Simulation summary

crystal  symmetry  system  theory  remark  result
AlCuScLi  F-43m  cell parameters taken from LiScAuAl  HSE12s  without LO-TO splitting  highest Γ-point phonon frequency 391 1/cm
GeSi3  R-3  under uniaxial strain of +1% in the [0001] direction  DFT (r2SCAN)  -  DOS near E_F (about ±0.2 eV) 0.061 states/eV per atom; E_strain 0.886 meV per atom; stress along the uniaxial loading direction (positive for tension) 1.607 GPa
Ga4NAs2P  P3m1  -  SCAN+rVV10  -  DOS near E_F (about ±0.2 eV) 0.063 states/eV per atom
Al2GaIn2Sb5  I-4m2  -  OFR2  -  hole effective mass m_h* harmonically averaged over directions 0.099 m0